YTc2Si2 in I4/mmm
functional: r2SCAN meta-GGA
V/N: 17 Å³ per atom

Tl2Hg3Se4 in C2/c
functional: r2SCAN meta-GGA
ion-clamped dielectric constant (r²SCAN): 9.99

Sc2Ti3CN4 in R-3m
functional: DFT (PBEsol)
volumetric mass density: 4.98 g/cm³
total DOS at the Fermi energy: 0.25 per eV per atom

AlC2N3Te in Pmmn
functional: r2SCAN+D4
volumetric mass density: 2.73 g/cm³

BaCu2 in I4_1/amd
functional: r2SCAN meta-GGA
magnetic moment per atom: 0.0 Bohr magnetons per atom

PtAl5 in I4/mcm
functional: r2SCAN meta-GGA
bulk resistivity at room temperature: 19 micro-ohm cm

1H-CaAlSi
functional: r2SCAN meta-GGA
V/N: 22 Å³ per atom

ThP2Se6 in P42/m
functional: HSE06 hybrid DFT
calculated bandgap: 2.6 eV

cubic PrAlO3
functional: r2SCAN meta-GGA
ΔHf: -3.6 eV/atom

RbZn(SO4)Cl in P21/c
functional: HSE06 hybrid DFT
calculated bandgap: 6.6 eV

ZrNiAl in P-62m
functional: r2SCAN, from the Fermi surface
average plasma frequency ωp: 2.84 eV

FeOCl-type HfNCl
functional: PBE+D3
ΔHf: -1.9 eV/atom